We ran DFT (r2SCAN) on Ir2La2Zn3 [#12] and found that its Ir–Zn nearest-neighbor distance is 2.56 Å and its La–Ir nearest-neighbor distance is 2.90 Å. We ran DFT (r2SCAN) on La6AgZn3 [P21/m] and found that its distance between nearest lanthanum atoms is 3.09 Å, its La–Zn nearest-neighbor distance is 3.11 Å and its La–Ag nearest-neighbor distance is 3.20 Å. When CsMo2O8Sc [#164] is calculated with DFT (r2SCAN), the 2p orbital population per O atom (occupied states) is 4.8 and the barycentre of the filled part of the O 2p band referenced to the valence band edge Ev is -1.66 eV. When Co7Ta6 [#166] is calculated with DFT (r2SCAN), the ΔHf is -0.13 eV atom⁻¹. When Cr6Ge6Zr [#38] is calculated with DFT (r2SCAN), the elastic modulus c11 is 274 GPa, the elastic modulus c12 is 34.2 GPa, the elastic modulus c13 is 40.6 GPa, the elastic modulus c22 is 169 GPa, the elastic modulus c23 is 18.0 GPa and the elastic modulus c33 is 182 GPa. When C33H33Fe3MoO3P3 [R3] is calculated with r²SCAN+rVV10, the electron density-of-states effective mass is 5.0 m₀, the electron effective density of states (Nc) at room temperature is 2.8e+20 cm^-3, the energy separation between the two lowest conduction bands is 0.00 eV, the hole density-of-states effective mass is 40 m₀, the VB effective density of states at room temperature is 6.4e+21 cm^-3 and the ΔE(VB1–VB2) is 0.00 eV. When Cs4O4Pb [#14] is calculated with r²SCAN+rVV10, the Pb–O nearest-neighbor distance is 2.07 Å and the Cs–O nearest-neighbor distance is 2.80 Å. We ran DFT (r2SCAN) on FeNiPd6 [P4/mmm] and found that its Im ε_inter at ħω = 0.5 eV is 59, its Im ε_inter at ħω = 0.75 eV is 62, its Im ε_inter at ħω = 1 eV is 49, its Im ε_inter at ħω = 1.25 eV is 42, its Im ε_inter at ħω = 1.5 eV is 37 and its Im ε_inter at ħω = 2 eV is 21.